First-principles data

* tetragonal CuPt2Hf [I4/mmm]: PET-OMAD-S (machine-learned potential) (remark: without LO-TO splitting) highest zone-center phonon frequency 173 cm⁻¹
* hexagonal ZrBaAs2 [P63/mmc]: HSE (remark: without LO-TO splitting) highest zone-center phonon frequency 234 cm⁻¹
* monoclinic Pb4SSe2Te [C2/m]: WC (remark: doubtful: it includes the strain energy of another functional's geometry) formation energy -0.47 eV per atom
* monoclinic Ti2LaKO6 [C2/m], -1% uniaxial strain along [010]: CAM-B3LYP+SOC calculated band gap 8.22 eV
* Ga4AlBN6 [R3], at 4 GPa: r²SCAN calculated smallest direct gap 3.325 eV
* trigonal PtHf2S6 [P-3m1], +2% uniaxial strain along [11-20]: HSE06+D3 lowest optical phonon at the zone centre (negative if imaginary) 15.71 cm⁻¹
* orthorhombic Si4CGe3 [Amm2]: r²SCAN volume 18.4 Å³ per atom
* KInCl3 [R3], +1% biaxial strain in the (0001) plane, other dimensions held: AK13 calculated band gap 3.00 eV
* WGeSi [I4mm]: rev-vdW-DF2 calculated band gap 0.00 eV
* rhombohedral OsFrF6 [R-3m]: HSE volume 20.7 Å³ per atom
* Zr3N4 [Fd-3m]: GGA-PBEsol highest zone-centre vibration of the computed cell 775.7 cm⁻¹
* cubic RuLuLiH6 [F-43m]: r²SCAN volume 8.4 Å³ per atom
* AuCuIn2S4 [I-4]: HSE calculated smallest direct gap 0.912 eV, hole mass (harmonic mean over directions) 0.414 m_e
* orthorhombic Nb2Ti2C3N [Cmmm]: r²SCAN density of states within about 0.2 eV of the Fermi level 0.318 states/eV per atom
* CsRbLi4AsP [Pmm2]: HSE calculated band gap 1.34 eV
* tetragonal TaFeO4 [I-4m2]: HSE largest spin moment on one atom 4.130 μB [expt.: TaFeO4 (P42/mnm): ordered moment 2.96 μB (for Fe, 77 K)]